According to r2SCAN+D3(BJ), Hf2S4BrCl3 (P1) (remark: doubtful) has a me* of 2.67 m₀.
At the MACE-MPA-0 (machine-learned potential) level, ordered Ga₀.₂Al₀.₈As (I-4m2) shows a Debye temperature from elastic constants of 347.1 K.
According to HSE06, ordered In₀.₅Ga₀.₂₅Al₀.₂₅As (I-4) (on the lattice of In2GaAlP4) has a calculated minimum direct energy gap of 1.949 eV.
According to PBEsol, Al2CoRh3Ni2 (Fmmm) has a bulk modulus B0 of 217 GPa.
At the MACE-MPA-0 (machine-learned potential) level, the Nb-Zr-Ga compound NbZr₃Ga₂ (Fmm2) shows a bulk modulus B0 of 103 GPa.
At the PET-OMAD-S (machine-learned potential) level, Cd₂S₃Te₃Zn₄ (P3m1) shows a bulk modulus B0 of 54 GPa.
According to TM, Al₂BGaN₄ (I-4) has an average volume per atom of 9 Å³/atom.
At the r2SCAN+D3(BJ) level, the hafnium vanadium iodide HfVI₆ (C2/m) (+0.75% biaxial strain in the (0001) plane) shows a length of lattice vector a of 7.268 Å, a cell length b of 12.59 Å, a unit-cell edge length c of 6.699 Å, a D_calc of 5.369 g/cm³, an average nearest-neighbor distance of 2.830 Å and a shortest Hf nearest-neighbour distance of 2.842 Å.
At the HSE06 level, the copper gallium tin oxide CuGaSn₂O₆ (R3) shows a formation energy per atom of -1.4 eV atom⁻¹.
According to HSE06, the lanthanum aluminum silicide La₂Al₃Si (Pmm2) has an average volume per atom of 24 Å³/atom.
At the MACE-MPA-0 (machine-learned potential) level, LaLuAg2O2 (Imma) (remark: doubtful: the cell and its end members may not have kept one structure) shows a LaAgO–LuAgO mixing energy (P4/nmm endmembers as reference) of 10.34 meV per atom.
At the PBEsol level, LiScRhAs (F-43m) shows a stiffness matrix element C44 of 82.26 GPa, a Poisson's ratio from the Hill-averaged bulk and shear moduli of 0.311, a longitudinal acoustic velocity (polycrystalline average) of 5.470 km/s, a polycrystalline transverse sound velocity of 2.865 km/s and a Debye temperature from elastic constants of 392.0 K.
At the LDA level, C₅NbSi₄ (Imm2) shows a D(E) averaged from about 0.2 eV below to about 0.2 eV above EF of 0.214 states/eV per atom.
At the HISS level, B2 NiMn (Pm-3m) (remark: without LO-TO splitting) shows a highest phonon wavenumber at q = 0 (without LO–TO splitting) of 260 cm-1.
At the PBEsol level, CdCN₂ (cadmium carbodiimide) (I-42d) (remark: without LO-TO splitting) shows a highest phonon wavenumber at q = 0 (without LO–TO splitting) of 2061 cm-1.
According to HSE06, the Ir-Cu-Al compound IrCu₂Al (F-43m) has an average volume per atom of 13 Å³/atom.